Computed values

1. MgCdI2 (No. 194): WC hole mass (harmonic mean over directions) 0.711 m_e
2. BaPdSn2 (No. 166): DFT-PBEsol resistivity times mean free path, ρλ (mean over directions) 20.77 10⁻¹⁶ Ω m², resistivity times mean free path, ρλ (in the basal plane) 17.18 10⁻¹⁶ Ω m², resistivity times mean free path, ρλ (along c) 35.70 10⁻¹⁶ Ω m², Poisson's ratio (Hill average) 0.291, longitudinal speed of sound in a polycrystal 3.576 km/s, transverse speed of sound in a polycrystal 1.942 km/s
3. NbAuAg (No. 67): SevenNet-0 (machine-learned potential) (remark: doubtful: it relaxed to a cell whose proportions differ from the given one's by over 8%) energy of formation -0.09 eV/atom
4. GaAl5P6 (No. 115): DFT-r2SCAN (remark: without LO-TO splitting) top optical phonon 491 cm-1
5. SnSi2Ge3 (No. 8): DFT-r2SCAN (remark: doubtful) static permittivity 15.5
6. TiZrSb (No. 139): PBEsol+DMFT calculated band gap 0.00 eV
7. AgHfPO5 (C2/c): HISS calculated smallest direct gap 5.538 eV, shear modulus (Hill average) 46.21 GPa, Young's modulus (Hill average) 121.5 GPa, Poisson's ratio (Hill average) 0.314, longitudinal speed of sound in a polycrystal 5.213 km/s, transverse speed of sound in a polycrystal 2.714 km/s
8. zinc-blende GaN (F-43m), +1.2% shear strain between [110] and [001]: DD-r2SCANH calculated band gap 3.29 eV; vs measured: unstrained GaN (zincblende, F-43m): band gap 3.3 eV (0 K)
9. CaPdAuGa2 (I-4m2): PET-OMat-S (machine-learned potential) (remark: without LO-TO splitting) top optical phonon 209 cm-1
10. MgTaNi2 (No. 123): SevenNet-l3i5 (machine-learned potential) elastic constant C44 35.37 GPa, Poisson's ratio (Hill average) 0.347, longitudinal speed of sound in a polycrystal 4.058 km/s, transverse speed of sound in a polycrystal 1.962 km/s, elastic Debye temperature 266.8 K
11. B5N3PAs (No. 44), sheared by +0.75% between the [001] and [100] axes: DFT-HSE06 mean distance to the nearest neighbour 1.716 Å, shortest distance from P to its first shell of neighbours 1.844 Å, longest distance from P to its first shell of neighbours 1.883 Å
12. Pb2Zn2Se3Te (No. 8): DFT-PBEsol (remark: without LO-TO splitting) top optical phonon 213 cm-1
13. B1 lead(II) selenide: DFT-HSE06 calculated smallest direct gap 0.788 eV; vs measured: smallest direct gap 0.29 eV (rocksalt, 300 K, direct)
14. LaNiGe (No. 187): PET-OMat-S (machine-learned potential) lowest optical phonon at the zone centre (negative if imaginary) 102.2 cm⁻¹
15. Ti6PdPt (Pm-3): DFT-HSE06 density of states within about 0.4 eV of the Fermi level 0.846 states/eV per atom, shear modulus (Hill average) 50.66 GPa, Young's modulus (Hill average) 137.7 GPa, energy of mixing from Ti3Pt and Ti3Pd in the Pm-3n structure 1.954 meV/atom, Poisson's ratio (Hill average) 0.359, longitudinal speed of sound in a polycrystal 5.464 km/s
16. RhSi2 (Fm-3m): MS-B86bl volume 15.0 Å³/atom
17. CuAlSnSe4 (No. 82), (001) biaxial strain, ε = +2%: DFT-HSE06 lowest optical phonon at the zone centre (negative if imaginary) 63.48 cm⁻¹
18. CsRbTe (P4/nmm), +3% biaxial strain in the (001) plane: PBEsol+D3(BJ)-ATM static permittivity 6.0
19. CdHgSe2 (No. 115), under 8 GPa: PET-OMAD-S (machine-learned potential) volume 25.3 Å³/atom
20. D03 Cu3Al, (111) biaxial strain, ε = +1%: DFT (LDA) lowest optical phonon at the zone centre (negative if imaginary) 163.7 cm⁻¹
21. Nb3V2Cr (No. 65), (001) biaxial strain, ε = +1.2%: DFT-HSE06 calculated band gap 0.00 eV
22. WCu2Ag (P4/mmm), on the lattice of WPd2Ag: vdW-DF3-opt1 calculated band gap 0.00 eV
23. GdSnAl3 (I4mm), on the lattice of GdGaAl3: SevenNet-l3i5 (machine-learned potential) lowest optical phonon at the zone centre (negative if imaginary) -52.53 cm⁻¹
24. Pt2AgGa (No. 123): DFT-HSE06 lowest optical phonon at the zone centre (negative if imaginary) 67.47 cm⁻¹